Calculated properties

Calculations on an N vacancy near the interface of amorphous Al2O3 on amorphous Si3N4 (1.8 Å into the amorphous Si3N4 from interface 2, at a site bonded to 3 Si) with DFT-HSE06 (remark: one site in one model; this method missed its lab check; includes rebonding) yield an ε_vert(0→+1) − E_VBM(a-Si3N4) of 1.14 eV, a lattice relaxation energy following the vertical 0 → +1 transition of 1.71 eV and an offset ΔQ of the potential energy minima in the configuration coordinate diagram, +1/0 of 4.7 amu^½ Å.